{"compound": "gas-phase abstraction by a Br atom from Ru(C4H6)(PhEt) giving Ru(cyclo[C(CHCH3)CHCHCHCHCH])(CH2CHCHCH2) and HBr", "system": "PhEt: ethylbenzene", "method": "r2SCAN-D4//ωB97X-D3(BJ)", "remark": "the same calculation in ωB97M-V missed its lab check on transition metals' reaction enthalpies", "ΔH_rxn at 298 K [kJ/mol]": -15.6}
{"compound": "dissociation of adsorbed CH2C into adsorbed CHC and H on Rh(100)", "method": "r2SCAN+rVV10//rev-vdW-DF2", "remark": "not checked against measurements", "reaction energy at infinite separation of the adsorbed species [eV]": -0.25}